r2SCAN meta-GGA gives Zn<sub>3</sub>Ge<sub>3</sub>N<sub>4</sub> in I2<sub>1</sub>2<sub>1</sub>2<sub>1</sub> a net magnetic moment of 0.0 μB per atom.
r²SCAN+U predicts that Ba<sub>2</sub>CoFe<sub>2</sub>O<sub>7</sub> in P-42<sub>1</sub>m has a formation energy of -2.0 eV per atom.
r2SCAN meta-GGA predicts that K<sub>4</sub>CdAsP in R3m has a shear modulus of 8 GPa and a Young's modulus of 21 GPa.
r2SCAN meta-GGA predicts that MgScZrN<sub>3</sub> in Imm2 has a shear modulus of 151 GPa and a Young's modulus of 363 GPa.
r2SCAN meta-GGA gives AcMnN2 in Cmce a formation energy of -1.0 eV per atom.
r²SCAN+rVV10 predicts that the (001) surface of GaSe in C2/m has a surface energy of 0.1 J/m².
r2SCAN meta-GGA gives Ta<sub>3</sub>Mo<sub>3</sub>C in P4/nmm a volume of 15 Å³ per atom.
r2SCAN meta-GGA predicts that PdSi6 in P21/m has a volume of 19 Å³ per atom.
DFT (PBEsol) gives Nb<sub>2</sub>Fe in I4/mmm a density of 8.77 g/cm³, an energy above competing phases of 109 meV/atom and a states at Fermi level of 0.80 per eV per atom.
r2SCAN meta-GGA predicts that TiAg<sub>4</sub> in I4/m has a calculated band gap of 0.0 eV.
r2SCAN meta-GGA gives W<sub>3</sub>Re<sub>2</sub>B<sub>4</sub>C<sub>3</sub> in P3m1 a volume of 10 Å³ per atom.
r2SCAN meta-GGA predicts that Zr<sub>3</sub>Nb<sub>2</sub>Sn<sub>2</sub>Si in Cmcm has a largest atomic moment of 0.17 μB, a magnetisation of 0.05 T, a size of the spin polarisation at Fermi level of 9 % and a lead of parallel spins over the best other order of 5.1 meV per magnetic atom.
r2SCAN meta-GGA gives the (112) surface plane of Nb<sub>2</sub>Mn in I4/mmm (spin polarisation off) a surface energy of 2.7 J/m².
r²SCAN+D4 predicts that Nb2VSe6S3 in P21/m has a calculated band gap of 0.0 eV.
DFT (PBEsol) gives LaYCo<sub>2</sub>Ru<sub>2</sub> in P-4m2 a bulk modulus of 142 GPa.
r²SCAN+rVV10 gives LuAg3Br6 in C2/c a density of 5.75 g/cm³, an energy above competing phases of 31 meV/atom and a cohesive energy of 3.35 eV/atom.
r²SCAN+rVV10 gives MgNiFeSnSe<sub>4</sub> in P-4m2 a net magnetic moment of 0.0 μB per atom.
HSE06 hybrid DFT predicts that Cs<sub>2</sub>CuInCl<sub>6</sub> in Fm-3m has a calculated band gap of 1.5 eV.
r²SCAN+rVV10 predicts that Ni<sub>3</sub>GaAs<sub>3</sub> in P-1 has a calculated band gap of 0.0 eV.
r2SCAN meta-GGA predicts that MnNbS2 in R3m has a shear modulus of 40 GPa and a Young's modulus of 108 GPa.
r2SCAN meta-GGA predicts that the (40-1) surface plane of V<sub>4</sub>Rh in C2/m has a work function of 4.8 eV.
r2SCAN meta-GGA predicts that HfZr<sub>2</sub>N<sub>4</sub> in C2/m has a net magnetic moment of 0.0 μB per atom.
r2SCAN meta-GGA predicts that BeMnF<sub>6</sub> in C2 has a net magnetic moment of 0.0 μB per atom.
r2SCAN meta-GGA predicts that Ge<sub>2</sub>N in P-3m1 has a volume of 16 Å³ per atom.
r²SCAN+rVV10 gives MnSc<sub>2</sub>HfSe<sub>6</sub> in C2/m a largest atomic moment of 4.32 μB, a magnetisation of 0.00 T and a lead of parallel spins over the best other order of -12 meV per magnetic atom.
r2SCAN meta-GGA predicts that Ni<sub>2</sub>NbSi in Pm has a formation energy of -0.6 eV per atom.
r2SCAN meta-GGA gives CaBi<sub>2</sub>SiO<sub>6</sub> in P4<sub>2</sub>/mcm a formation energy of -2.1 eV per atom.
r²SCAN+rVV10 predicts that SbAs in P2/m has a shear modulus of 20 GPa and a Young's modulus of 51 GPa.
r²SCAN+DMFT at 600 K with a fixed double counting predicts that Pd4SnH2 in C2 has a magnetic ions' share of the states at the poorer edge of the gap by DMFT, taken as 0 if there is no gap or a wide band sets it of 0.00 %.
r2SCAN meta-GGA predicts that Co<sub>3</sub>In in P4/nmm (remark: the magnetic order is undecided) has a net magnetic moment of 1.3 μB per atom.
r2SCAN meta-GGA gives ReN in P6<sub>3</sub>/mmc a shear modulus of 207 GPa and a Young's modulus of 529 GPa.
r²SCAN+rVV10 gives SiO<sub>2</sub> in R-3 a net magnetic moment of 0.0 μB per atom.